First-principles data

At the r2SCAN+rVV10 level, C9H14CdN3NaO10 (P-1) shows an electron occupation of the 2p subshell per nitrogen atom of 3.8, a barycentre of the filled part of the N 2p band referenced to the valence band edge E_v of -5.02 eV, an electron occupation of the 1s subshell per hydrogen atom of 0.6 and a barycentre of the filled part of the H 1s band referenced to the valence band edge E_v of -5.18 eV.
According to r2SCAN+U+rVV10, MnAuI₆ (C2/m) has an E_f of -0.25 eV atom⁻¹.
According to r2SCAN meta-GGA, MgNiAl4 (Pmma) has an imaginary dielectric function ε_2 (interband only) at 3 eV of 18 and an imaginary dielectric function ε_2 (interband only) at 5 eV of 5.0.
At the r2SCAN meta-GGA level, CaGeSi (R-3m) shows a real part of the dielectric function at 633 nm of 19 and an Im(ε) at 633 nm of 8.9.
At the r2SCAN meta-GGA level, Cu2Ag7 (I4/mmm) shows a mean imaginary dielectric constant ε₂ due to interband transitions at wavelengths of 800 to 2500 nm of 6.2.
At the r2SCAN meta-GGA level, YMgNiPd (F4̄3m) shows a real part of the dielectric function at 633 nm of -8.5 and an Im(ε) at 633 nm of 9.4.
According to r2SCAN+rVV10, BaIrBi₂ (Cmcm) has a partial DOS of Ba 5d states at E_F per eV and Ba atom of 0.26, a partial DOS of Ir 5d states at E_F per eV and Ir atom of 0.66, a partial DOS of Bi 6s states at E_F per eV and Bi atom of 0.048 and a partial DOS of Bi 6p states at E_F per eV and Bi atom of 0.36.
At the r2SCAN meta-GGA level, TiIr₄Ga₃ (Pmma) shows a R(450 nm) of 46 %, a R(550 nm) of 47 %, a R(633 nm) of 53 % and a R(650 nm) of 53 %.
According to r2SCAN meta-GGA, PdZn11In (C2/m) has an E_f of -0.05 eV atom⁻¹.
At the r2SCAN meta-GGA level, TaNb₁₄Au (P4/mmm) shows an average net Bader charge per Ta atom of -0.14 e, an average net Bader charge per Nb atom of 0.13 e and an average net Bader charge per Au atom of -1.64 e.
At the r2SCAN+U level, Cr2P3TeO12 (Cc) shows a linear pressure coefficient of E_g of -9.5 meV/GPa, a calculated band gap volume deformation potential of 1.04 eV, a fractional change in magnetic moment per fractional change in volume of 0.12 and a bulk modulus B of 110 GPa.
At the r2SCAN meta-GGA level, Sr₂Mg₂Ag (C2/c) (remark: metallic, and in good metals electrons carry most of the heat) shows a B/G of 2.35, a longitudinal wave speed c_L of 3.45 km/s, a transverse acoustic velocity of 1.80 km/s, an average elastic wave velocity v_m of 2.01 km/s, a T_D of 189 K and a lower limit of lattice thermal conductivity of 0.39 W/(m K).
At the r2SCAN+U level, Na₂CaPuCl₈ (P2/m) shows a nearest-neighbour Pu–Cl distance of 2.60 Å, a nearest-neighbour Ca–Cl distance of 2.62 Å and a nearest-neighbour Na–Cl distance of 2.68 Å.
At the r2SCAN meta-GGA level, Sc₃Ni₂Al (P4/mmm) shows a volume-specific absorption cross-section σ_abs/V of a small sphere in H₂O (400–700 nm) of 17 μm²/μm³ and a volume-specific absorption cross-section σ_abs/V of a small sphere in H₂O (700–1350 nm) of 8.6 μm²/μm³.
At the r2SCAN meta-GGA level, YZrFe₄Si₄ (P4/mmm) (remark: metallic, and in good metals electrons carry most of the heat) shows a B/G of 1.92, a longitudinal wave speed c_L of 6.46 km/s, a transverse acoustic velocity of 3.58 km/s, an average elastic wave velocity v_m of 3.99 km/s, a T_D of 483 K and a lower limit of lattice thermal conductivity of 1.3 W/(m K).
According to r2SCAN meta-GGA, EuRu₄Sb₁₂ (Im3̄) has a N(E_F) including spin-orbit coupling of 0.58 per eV per atom.
At the r2SCAN+rVV10 level, C17H14O5S (P-1) shows an average Bader volume of C of 10.1 Å^3, an average Bader volume of H of 6.6 Å^3, an average Bader volume of O of 16.8 Å^3 and an average Bader volume of S of 5.8 Å^3.
According to r2SCAN+rVV10, C₁₃H₁₉NO₄ (P2₁) has an elastic constant C44 of 7.6 GPa, an elastic constant C55 of 9.5 GPa, an elastic constant C66 of 7.9 GPa, an elastic constant C15 of -0.8 GPa, an elastic constant C25 of -2.6 GPa and an elastic constant C35 of -6.0 GPa.
At the r2SCAN+U level, Ba₃Fe₃TaSi₂O₁₄ (P321) shows a hole eff. mass (ab plane) of 5.6 m0 and a hole effective mass along [001] of 5.0 m0.
At the r2SCAN+rVV10 level, Cs₄AgSb₂Cl₁₂ (R3̄m) shows a real part of the dielectric function at 633 nm of 2.9 and an Im(ε) at 633 nm of 0.09.
At the r2SCAN+U level, CaCuF4 (I41/a) shows a maximum spin moment within an atomic sphere of 0.80 μ_B.
According to r2SCAN meta-GGA, Ba₄SrIn₅Sn (P6̄m2) (remark: metallic, and in good metals electrons carry most of the heat) has a B/G of 1.84, a longitudinal wave speed c_L of 3.07 km/s, a transverse acoustic velocity of 1.72 km/s, an average elastic wave velocity v_m of 1.92 km/s, a T_D of 174 K and a lower limit of lattice thermal conductivity of 0.34 W/(m K).
At the r2SCAN+rVV10 level, C12H16FNO4 (P-1) shows a B/G of 2.20, a longitudinal wave speed c_L of 3.84 km/s, a transverse acoustic velocity of 2.04 km/s, an average elastic wave velocity v_m of 2.28 km/s, a T_D of 335 K and a lower limit of lattice thermal conductivity of 1.1 W/(m K).
At the r2SCAN meta-GGA level, LaMnAgSi₂ (I4̄m2) shows an imaginary dielectric function ε_2 (interband only) at 0.5 eV of 10, an imaginary dielectric function ε_2 (interband only) at 0.75 eV of 26, an imaginary dielectric function ε_2 (interband only) at 1 eV of 23, an imaginary dielectric function ε_2 (interband only) at 1.25 eV of 23, an imaginary dielectric function ε_2 (interband only) at 1.5 eV of 17 and an imaginary dielectric function ε_2 (interband only) at 2 eV of 18.